DFT results

## Ge-centred dangling bond with Si₂Ge back-bonds near the SiO₂/Si₀.₇₅Ge₀.₂₅(001) interface with Si₀.₇₅Ge₀.₂₅ at its own relaxed lattice constant, 0.9 Å from interface 1 on the Si₀.₇₅Ge₀.₂₅ side
HSE06 results
remark: one site in one model
net magnetic moment (spin only) in charge state -1: 0.00 μB
d_min of the Ge atom (bond to Si, q = -1): 2.45 angstrom
IAO partial charge on Ge (charge state -1): -0.31 e

## gaseous OsF, name: osmium monofluoride
ωB97X-D3(BJ) results
net Hirshfeld charge on the Os atom: 0.18 e
net Hirshfeld charge on the F atom: -0.18 e
Hirshfeld ρs(Os): 2.83
Hirshfeld ρs(F): 0.17

## F-Si(100) surface (2×1, 1 F on each dimer atom), etch step (*Si)SiF3 + HCl(g) → *SiH + SiClF3(g) (HCl breaking the last Si-Si back bond; once the site has reacted with 2 F2), cell area 1.18 nm²
RPBE//r²SCAN+rVV10 results
remark: r2SCAN+rVV10 missed its lab check on barriers; may include the relief of strain in an etched pit
activation energy of the reverse reaction starting from the adsorbed products: 3.53 eV

## amorphous In-Ga-Zn-O (In:Ga:Zn = 3:1:1), Zn atom (bonded to 4 O; 2.63 Å from the defect) at interstitial H (charge +1; as a hydroxyl; nearest metals Ga at 2.5 Å, Zn at 2.6 Å, In at 2.7 Å, In at 2.9 Å and In at 3.1 Å)
HSE06 on r²SCAN geometries results
remark: such values missed their lab check; a learned potential made the glass
C_Q (e²qQ/h) of ⁶⁷Zn: -17.2 MHz

## HfZrO₄ (Pc, monoclinic), substitutional Mg on the Hf site, polar orthorhombic phase, Hf and Zr in alternate (001) planes, charge -1, spin 1/2, about C1 symmetry, nucleus: O with 2 Hf at 2.03 to 2.21 Å and 1 Zr at 2.17 Å, 2.6 Å from the atom with the most spin
r²SCAN on HSE06 geometries results
remark: in a test radical the isotropic part was over 25% off the all-electron value
Fermi contact hyperfine coupling a_iso of ¹⁷O: -17.7 MHz
oxygen-17 anisotropic hyperfine constant b, defined by A∥ = a + 2b: -15.3 MHz

## elementary step CH₃OH* → CH₃* + OH* on Mo(110) at an F precoverage of 10.7 nm⁻², supercell area of 1.12 nm²
rev-vdW-DF2 results
remark: this method missed its lab check on clean surfaces' barriers; the layer rearranges into a lower form than its reference; the layer has a lower arrangement that the search missed; counts from the reactant's rearranged layer; the top may be too high, as its layer is in a higher form than the reactant's
transition-state energy relative to the adsorbed reactant: 1.24 eV

## the reaction C2H5* → C2H4* + H* on Al-terminated Al3Ti(110)
RPBE//rev-vdW-DF2 results
transition-state energy relative to the adsorbed reactant: 1.48 eV

## amorphous Al2O3 with 7.2 OH per nm², reaction [C5H7O2]* + MoOF4 → F* + [C5H7O2]MoOF3* at a full inhibitor layer of acetylacetone (enol) (bound by Hacac + OH* → C5H7O2* + H2O; 3.6 per nm²), less one molecule per cell,, 1.11 nm² cell, gas at 10 Pa
transition-state theory on r²SCAN+rVV10 results
remark: not checked against measurements; one patch of a glass that a learned potential made; the product can fall back, so it assumes a further step that takes 1 s; the slab has a lower form; with estimated vibrations
common logarithm of the net per-site reaction rate in s⁻¹ at 250 °C, competition from other reactions ignored: -12.2
common logarithm of the net per-site reaction rate in s⁻¹ at 400 °C, competition from other reactions ignored: -12.7
common logarithm of the net per-site reaction rate in s⁻¹ at 550 °C, competition from other reactions ignored: -12.9

## HfPtAl (P6̄2c, hexagonal), r2SCAN-optimized geometry
r²SCAN + spin-orbit coupling + Boltzmann transport with a constant mean free path results
remark: not checked against measurements
three-axis average of the transverse orbital MR at a field-mean free path product of 100 T nm: 2.4 %
three-axis average of the transverse orbital MR at a field-mean free path product of 1000 T nm: 66 %
longitudinal orbital magnetoresistance Δρ/ρ at Bℓ = 100 T nm, averaged over three axes: 0.95 %
longitudinal orbital magnetoresistance Δρ/ρ at Bℓ = 1000 T nm, averaged over three axes: 17 %

## bare Ir(111), surface Ir atom (bonded to 9 Ir, and to Br of the adsorbate; 0.1 Å above the adsorbate-free surface's top heavy atom; one of 5 alike) beside reacted SiBr4 (split into Br2Si (on Ir) and 2 × Br (on Ir)), coverage 0.98 per nm²
RPBE ΔSCF on r²SCAN+rVV10 geometries results
remark: its lab check passed, but had no case like this; other products may be lower
Ir 4f7/2 binding energy (referenced to the Fermi level, calibrated to one measured line): 60.48 eV
Ir 4f7/2 binding energy shift relative to the substrate peak: -0.32 eV

## amorphous In-Ga-Zn-O (In:Ga:Zn = 1:3:2), O atom (neighbours Ga at 1.91 Å (which has 4 O), Ga at 1.95 Å (4 O), Zn at 2.01 Å (4 O), In at 2.29 Å (5 O); 2.62 Å from the defect) at an O vacancy (charge 0; the missing O was bonded to 2 In, 1 Ga and 1 Zn; nearest metals In at 1.4 Å, Ga at 1.6 Å, In at 2.5 Å, Zn at 2.6 Å and Ga at 3.7 Å), spectrum broadened by 1 eV, photon energies calibrated using the experimental ZnO peak
LAK with a full core hole on r²SCAN geometries results
remark: not checked against measurements; a learned potential made the glass
X-ray absorption cross-section σ at O K-edge peak 1 of 3: 0.98 Mb
O K-edge absorption cross section at the 2nd of 3 peaks: 1.28 Mb
O K-edge XANES peak cross-section (peak 3 of 3): 0.35 Mb

## amorphous HfO₂ with 6.7 OH/nm², reaction Ta(NMe2)5 → Ta(NMe2)4* + NMe2* (with one of the surface's OH pulled off it and onto the Ta, so that the unit has no bond to the surface; Ta(NMe2)5 = pentakis(dimethylamido)tantalum), 1.19 nm² surface unit cell, gas-phase pressure of 10 Pa
transition-state theory on r²SCAN+rVV10 results
remark: this method missed its lab check on sticking probabilities; a lower, reacted state exists; a product has no bond to the surface, and might desorb; crowded by its periodic images; one patch of a glass that a learned potential made; the product can fall back, so it assumes a further step that takes 1 s; with estimated vibrations
common logarithm of the net per-site reaction rate in s⁻¹ at 150 °C, competition from other reactions ignored: -5.4
common logarithm of the net per-site reaction rate in s⁻¹ at 250 °C, competition from other reactions ignored: -7.5
common logarithm of the net per-site reaction rate in s⁻¹ at 350 °C, competition from other reactions ignored: -8.9
common logarithm of the net per-site reaction rate in s⁻¹ at 450 °C, competition from other reactions ignored: -9.9

## dissociative ionization of gaseous ZnH(SH) into Zn(SH) + H⁺ + 2 e⁻ by electron impact
CCSD(T)//ωB97X-D3(BJ) results
remark: not checked against measurements
thermodynamic energy threshold E_thr at 0 K: 16.97 eV

## gas-phase reaction AlH2Cp → AlHCp + H
a collision-limit estimate on ωB97M(2)//PBE0-D3(BJ) with Lindemann falloff results
remark: not checked against measurements
common logarithm of an upper bound to k in s⁻¹ at 300 °C, N₂ bath gas at 100 Pa: -13.8

## a-In-Zn-O (cation ratio In:Zn = 1:1), Zn atom (neighbours O at 1.93, 1.93 and 1.93 Å; nearest metal In at 2.95 Å; 1.82 Å from the defect) at an O vacancy (charge +1; the missing O was bonded to 3 In and 1 Zn; nearest metals Zn at 1.8 Å, In at 2.1 Å, In at 2.1 Å, In at 2.9 Å and In at 3.1 Å)
HSE06 on r²SCAN geometries results
remark: not checked against measurements; a learned potential made the glass; it may ionize in a larger cell; the isotropic part lacks core polarization; this form is never the stable one in HSE06
Fermi contact term a_iso for ⁶⁷Zn: 141 MHz
smallest-magnitude principal component of the zinc-67 hyperfine interaction: 131 MHz
principal value of A(⁶⁷Zn) with the second-largest magnitude: 134 MHz
⁶⁷Zn hyperfine coupling Azz (largest-magnitude principal value): 158 MHz

## 4H-SiC (P63mc), O on C's site next to a vacancy of C, 4H polytype, charge -1, spin 1/2, on the hexagonal site of C and the quasi-cubic site of C, about Cs symmetry, nucleus: C with 4 Si at 1.86 to 1.93 Å, 3.91 Å from the atom with the most spin
PBEsol on HSE06 geometries results
isotropic ¹³C hyperfine coupling constant: 16.4 MHz
¹³C anisotropic hyperfine parameter b (A∥ = a + 2b): -0.15 MHz
spin density integrated over the atom's Voronoi cell: 0.004 electrons